First-principles data

[HSE06] single oxygen vacancy near the interface between (100)-oriented orthorhombic Hf0.5Zr0.5O2 and the amorphous SiO2 beneath it, interface 2, 5.7 Å deep in orthorhombic Hf0.5Zr0.5O2, 2 bonds to Hf and 1 to Zr (remark: one site in one model; a metastable level; this method missed its lab check): vertical level above valence band of orthorhombic Hf0.5Zr0.5O2 (charge -1 to -2) = 5.68 eV, lattice relaxation energy following the vertical -1 → -2 transition = 0.75 eV, vertical level above valence band of orthorhombic Hf0.5Zr0.5O2 (charge -2 to -1) = 4.15 eV, lattice relaxation energy following the vertical -2 → -1 transition = 0.79 eV, offset ΔQ of the potential energy minima in the configuration coordinate diagram, -1/-2 = 2.8 amu^½ Å